DFT results

compound, space group, theory, remark, result
chalcopyrite As2CdSn, #122, r2SCAN+rVV10, -, net spin moment 0.0 μB per atom
Zn2SnGeAs4, I-4, r2SCAN meta-GGA, -, volume per atom 24 Å³/atom
Ag10Al2Ca (101), #69, r2SCAN meta-GGA, -, E_vac − EF 4.0 eV
Zn2Sn3O8, C2/m, r2SCAN meta-GGA, -, ΔEf -1.7 eV/atom
MgO4Sc2, #227, r2SCAN meta-GGA, without LO-TO splitting, highest Γ-point phonon frequency 631 1/cm
O3PtSr, #186, r2SCAN meta-GGA, -, mass density 7.57 g/cm^3; energy above the lowest-energy combination of other phases 67 meV per atom; cohesive energy 4.85 eV/atom
BiS3Sc (0001), #161, r2SCAN meta-GGA, -, γ_surf 0.6 J m-2
O8Sr3Ta2, #88, r2SCAN meta-GGA, -, net spin moment 0.0 μB per atom